YRh4Si2 (space group Pnma)
functional: PBEsol
a-axis resistivity at 300 K: 100 μΩ-cm
b-axis resistivity at 300 K: 36 μΩ-cm
resistivity parallel to c at 300 K: 91 μΩ-cm

CuN$_3$ (space group I4$_1$/amd, No. 141)
functional: r²SCAN + spin-orbit coupling
remark: The undoped crystal's own electrons and holes change the coefficient by 10 μV/K or more up to 10¹⁸ per cm³ at 900 K, and the second set's often at heavier doping and lower temperature too. Those values hang on the gap, and on giving electrons and holes the same relaxation time. r2SCAN usually makes a gap too narrow. HSE06 gives these bands a gap of 2.03 eV
electrical conductivity per relaxation time σ/τ of the undoped material at 600 K: 0.00015 ×10¹⁸ per Ω m s
electrical conductivity per relaxation time σ/τ of the undoped material at 900 K: 0.011 ×10¹⁸ per Ω m s

Tl$_3$PS$_4$ (space group Pnma, No. 62)
functional: r²SCAN+rVV10
square root of the per-axis mean-square displacement (MSD) of Tl at 0 K: 0.048 Å
square root of the per-axis mean-square displacement (MSD) of P at 0 K: 0.051 Å
square root of the per-axis mean-square displacement (MSD) of S at 0 K: 0.061 Å

AgGa$_2$AsSe$_2$ (space group I$\bar{4}$m2, No. 119)
functional: r²SCAN+rVV10 and r²SCAN
mean optical dielectric constant: 9.35

Ca$_2$IrAl$_3$ (space group P6$_3$/mmc, No. 194)
functional: PBEsol + spin-orbit coupling
plasma frequency: 3.0 eV
root-mean-square Fermi velocity: 0.36 ×10⁶ m/s
total DOS at the Fermi level (both spins): 0.50 per eV per atom
Eliashberg coupling constant λ: 0.37
transport electron-phonon coupling constant: 0.36
phonon energy at 50% of the integrated transport EPC strength λ$_{tr}$: 22 meV

ilmenite-type ZnSnO$_3$ (space group R$\bar{3}$, No. 148), mobile electrons
functional: r²SCAN + spin-orbit coupling
thermopower at 600 K for a doping level of 1e+18 cm⁻³: -394 μV/K
thermopower at 600 K for a doping level of 1e+19 cm⁻³: -204 μV/K
thermopower at 600 K for a doping level of 1e+20 cm⁻³: -66 μV/K

Ca5Ga2N4 (space group Cmce), at 300 K
functional: r²SCAN
remark: metallic, and in good metals electrons carry most of the heat; the lattice part leaves out scattering by electrons, so may be too high
phonon thermal conductivity along the a axis: 5.1 W/m-K
LTC along the b-axis: 5.5 W/m-K
lattice thermal conductivity κ$_l$ in the c direction: 4.1 W/m-K

AgZnPS$_4$ (space group Pna2$_1$, No. 33), mobile electrons
functional: r²SCAN + spin-orbit coupling
thermopower at 900 K for a doping level of 1e+18 cm⁻³: -727 μV/K
thermopower at 900 K for a doping level of 1e+19 cm⁻³: -529 μV/K
thermopower at 900 K for a doping level of 1e+20 cm⁻³: -332 μV/K
thermopower at 900 K for a doping level of 1e+21 cm⁻³: -145 μV/K